Computed values

Compound, Space group, Case, Functional, Mean transverse strain [%]
1T-ZrTe2, -, -0.8% uniaxial strain along [1-100], r2SCAN+D3(BJ), 0.165
Ta2Nb2MoP5, "P-6m2, hexagonal", -1.5% uniaxial strain along [11-20], r2SCAN meta-GGA, 0.371